formula & method & result \\
\hline
single Sn atom adsorbed on clean RuAl(110) & rev-vdW-DF2 & shortest distance to an Ru atom at the most stable adsorption site 2.62 Å; zad − z_top(clean) at the lowest-energy site 2.12 Å; q_Bader at the most stable adsorption site 0.28 e; abs(μ_spin) on the adatom (Hirshfeld, lowest site) 0.00 μB \\
isolated Ni adatom on Ru(0001) under 1.5% biaxial tensile strain & r²SCAN+rVV10 & minimum adatom–Ru distance at the TS of the lowest-barrier hop 2.35 Å; elevation above the unadsorbed surface's outermost atom at the activated state of the easiest hop 1.83 Å; q_Bader(TS), lowest-barrier hop 0.08 e; Hirshfeld spin moment (absolute value) of the diffusing adatom at the top of the lowest hopping barrier 1.06 μB \\